DFT results

hydroxylated HfO₂(1̄11) of the monoclinic phase, with 2.3 terminal and 2.3 bridging OH groups and 2.3 H₂O per nm², reaction O-H* + AlCl3 → O-AlCl2* + HCl (first ligand exchange), 1.31 nm² cell; r2SCAN+rVV10 (remark: includes a rearrangement of the surface; other bonds change too); ΔZPE_ads (pre-reaction state): 0.06 eV